1. Cu₆NiPt (space group P4/mmm, no. 123), zinc dopant on a nickel site, 1 in 4: DFT-PBE density of states within about 0.4 eV of the Fermi level 0.417 states/eV per atom
2. ordered Ge₀.₃₇₅Si₀.₆₂₅ (space group Cm, no. 8), bismuth dopant on a germanium site (site 3 of 3), 16.7% Bi: RPBE calculated gap between filled and empty levels 0.000 eV
3. LaNiZn (space group P-62m): MACE-MPA-0 (machine-learned potential) energy of formation -0.39 eV/atom
4. RuLaSi (space group P4/nmm, no. 129), antimony dopant on a silicon site, 1 in 8: DFT-PBE substitution energy 0.41 eV
5. VHfO₄, film with its surfaces parallel to the (110) planes, about 7 Å thick ({100} on the underlying tetragonal axes): DFT-PBE largest spin moment on one atom 1.287 μB
6. InNi₂YLu (space group Amm2, no. 38): DFT-PBEsol density of states within about 0.2 eV of the Fermi level 0.550 states/eV per atom
7. Al2ZrO5 (space group Cmcm): rigid-ion Morse (force field) elastic Debye temperature 637.5 K
8. AlSb (space group F-43m), (110) surface, 17.4 Å film: hybrid DFT (HSE06) ionization energy 5.26 eV; vs measured: ionisation energy = 5.22 eV (single crystal, (110) face, 2e+17 carriers per cm³, 300 K, p-type, photoemission threshold)
9. GeSi₂N₄ (space group P2₁/m, no. 11), (010) surface, 4.5 Å film: DFT (LDA) ionization energy 6.05 eV
10. hexagonal lanthanum oxide, (0001) surface, 18.1 Å film: HSE06@PBE ionization energy 6.57 eV
11. Al₃NPAs (space group Imm2, no. 44), neutral missing nitrogen atom, 30-atom cell: DFT-PBEsol (remark: doubtful: the moment doesn't fit the electron count, so bands are partly filled on this k-mesh) net spin moment of the cell 0.869 μB, largest spin moment on one atom 0.030 μB
12. AlBN2, (11-20) film, about 7 Å thick (on the ordered crystal's own axes): DFT-PBE calculated smallest direct gap 2.479 eV